First-principles data

CoFe₂F₆ (P4₂/mnm), element: Fe | r²SCAN+U (U by linear response) | r²SCAN+U bandgap Eg (U from r²SCAN linear response, no V) 4.42 eV
thiospinel CuFeCr₄S₈, element: Fe | r²SCAN+U (U by linear response) | r²SCAN+U bandgap Eg (U from r²SCAN linear response, no V) 0.42 eV
LiFeCl₄ (Fdd2), element: Fe | r²SCAN+U (U by linear response) | r²SCAN+U bandgap Eg (U from r²SCAN linear response, no V) 1.95 eV